| Compound | Space group | System | Theory | WF [eV] | measured |
|---|---|---|---|---|---|
| CuAs | P63/mmc | (20-21) surface | r2SCAN | 4.90 | - |
| LaSr3O4 | P4/mmm | (110) face | r2SCAN+rVV10 | 2.90 | - |
| CuNi5Nb2 | P4/mmm | (112) face, without spin polarization | r2SCAN | 4.71 | - |
| ZnCu3Ni12V4 | P21/m | (001) face, without spin polarization | r2SCAN | 4.93 | - |
| ZnNiAs | Pnma | (102) face, without spin polarization | r2SCAN | 4.44 | - |
| tetragonal dimolybdenum boride | I4/mcm | (310) face | r2SCAN | 4.45 | - |
| Au (gold) | - | (111) face | r2SCAN | 5.21 | work function = 5.31 eV (fcc, (111) face) |
| ThGe | P63/mmc | (10-10) face | r2SCAN | 3.36 | - |
| TaHf | Cmmm | (111) face | r2SCAN | 4.35 | - |
| Nb4Hf3N8 | P63/mmc | (11-22) face | r2SCAN | 3.32 | - |
| Ti2ZrC3 | P-3m1 | (10-12) face | r2SCAN+rVV10 | 4.42 | - |
| Ru2Ir2Si3P | P21/c | (011) surface | r2SCAN | 5.11 | - |
| SrZr2N3 | P63/mmc | (10-10) surface | r2SCAN | 2.14 | - |
| AcSn3 | Pm-3m | (110) surface | r2SCAN | 3.69 | - |
| SnGe2 | I41/amd | (103) surface | r2SCAN | 4.97 | - |
| Pd4Lu3 | R-3 | (10-10) face | r2SCAN+rVV10 | 3.56 | - |
| TaScGe | Pnma | (101) face | r2SCAN | 3.70 | - |
| Al3CuTi5 | P63/mcm | (11-22) face | r2SCAN | 4.16 | - |
| CoNi7Si8 | P-1 | (01-2) surface, no spin | r2SCAN | 4.62 | - |
| Ni5Pa | P6/mmm | (20-21) face | r2SCAN | 4.19 | - |
| Ta3InS6 | P-62m | (0001) face | r2SCAN | 4.52 | - |
| AlTi4N3 | P63/mmc | (10-10) surface | r2SCAN | 3.48 | - |
| ZrSc5N4 | P63/mmc | (21-30) face | r2SCAN+rVV10 | 2.94 | - |
| Ga2CoMg2 | I4/mmm | (105) face | r2SCAN | 4.10 | - |
| SrLaCu4 | P6/mmm | (0001) surface | r2SCAN | 2.44 | - |
| Os3Ce2Si | R-3m | (0001) face | r2SCAN | 2.79 | - |
| La2NiCu2 | C2/m | (20-1) surface, no spin | r2SCAN | 2.73 | - |
| Mn2TiSi | Fm-3m | (331) surface | r2SCAN | 3.76 | - |
| MnFeCo2 | P4/mmm | (102) surface | r2SCAN | 4.55 | - |
| TiGeSi | Fdd2 | (010) face | r2SCAN | 3.78 | - |
| ScZn3N3 | P-3m1 | (0001) face | r2SCAN | 4.47 | - |
| Ta2C | R-3m | (10-14) surface | r2SCAN | 4.41 | - |